Calculated properties

evGW0@PBEsol run on ullmannite-type IrSbSe finished: theoretical VBM–CBM gap = 1.5 eV
PET-OMat-S (machine-learned potential) run on orthorhombic W₃Ag intermetallic (space group Immm) finished: frequency of the lowest Γ-point optical mode (negative values denote imaginary frequencies) = 83.84 cm-1
HSE06 hybrid DFT run on Ga2AlB2As5 (space group R3m), (11-20) surface, 7.5 Å film finished: theoretical smallest direct gap = 1.756 eV
r2SCAN meta-GGA run on FeNi4Al3 (space group Cmmm) (remark: not the ground state) finished: DOS near EF (about ±0.4 eV) = 0.606 states/eV per atom, spin polarisation in the vicinity of the Fermi level = -33.04 %, highest spin moment of any atom = 3.116 Bohr magnetons
HSE06 hybrid DFT run on AgTaS3 (space group Cmcm), Au substituting for Ag, 1 in 6 (remark: doubtful: it includes the strain energy of another functional's geometry) finished: substitution energy E_sub = 0.3 eV
DFT (PBEsol) run on tetragonal ordered Ga₀.₇₅Al₀.₂₅N (space group I4̄2m), neutral aluminum vacancy (V(Al)), 32-site supercell (remark: doubtful) finished: net spin magnetic moment per cell = 0.497 Bohr magnetons, highest spin moment of any atom = 0.094 Bohr magnetons
r2SCAN meta-GGA run on hexagonal titanium manganese gallium carbide (TiMnGaC) (space group P6̄m2), nitrogen replacing carbon (N(C)), 1-in-8 replacement finished: unit-cell edge length a = 3.022 Å, unit-cell parameter c = 12.73 Å, mean dopant–neighbour distance over the 6 closest atoms = 2.060 Å, ΔV_atom/V_atom = 2.061 %
MACE-MPA-0 (machine-learned potential) run on monoclinic indium aluminum antimonide (In₆AlSb₇) (space group Cm), lead replacing indium (Pb(In)) (site 4 of 6), 1-in-18 replacement finished: substitution energy E_sub = 0.7 eV
DFT (PBEsol) run on tetragonal SrGeN₂ (space group I4̄2d), neutral germanium vacancy (V(Ge)), 32-site supercell finished: net spin magnetic moment per cell = 4 Bohr magnetons, highest spin moment of any atom = 0.519 Bohr magnetons
HISS run on monoclinic La₄BiAsSe₂ (space group P2/m), neutral arsenic self-interstitial (Asᵢ), 32-site supercell finished: DOS near EF (about ±0.4 eV) = 0.325 states/eV per atom
DFT (PBEsol) run on cubic UAgCu₄ intermetallic (space group F4̄3m), indium replacing silver (In(Ag)), doped with 25% indium (remark: not the ground state) finished: DOS near EF (about ±0.4 eV) = 1.321 states/eV per atom, spin polarisation in the vicinity of the Fermi level = 74.83 %, net spin magnetic moment per cell = 6.744 Bohr magnetons, highest spin moment of any atom = 1.650 Bohr magnetons
HSE06 hybrid DFT run on orthorhombic Zr₃Ga₅ intermetallic (space group Cmcm), lithium replacing gallium (Li(Ga)) (site 1 of 3), 1-in-20 replacement finished: substitution energy E_sub = 0.7 eV